At the r2SCAN level, orthorhombic Mg-Ga-Al compound MgGaAl (Pnma, #62) shows a formation energy of -0.12 eV per atom.
According to r2SCAN, Sr3Bi2O (Pbam) has a formation energy of -1.61 eV per atom.
According to r2SCAN+rVV10, triclinic strontium vanadium oxide SrV4O10 (P-1, #2) has a formation energy of -2.79 eV per atom.
According to r2SCAN, cubic Ti-Ga compound TiGa3 (Pm-3m, #221) has a formation energy of -0.33 eV per atom.
According to r2SCAN, Sr2AgScO4 (P4/mmm) has a formation energy of -2.68 eV per atom.
According to r2SCAN, tetragonal Ta-Pd compound TaPd8 (I4/mmm, #139) has a formation energy of -0.33 eV per atom.
Experimentally, Mg3P2 (Ia-3) has a formation enthalpy of -464.42 kJ/mol (298 K). According to r2SCAN+rVV10, Mg3P2 (P-3m1) has a formation energy of -0.78 eV per atom.
According to r2SCAN, half-Heusler NiSbTi has a formation energy of -0.56 eV per atom.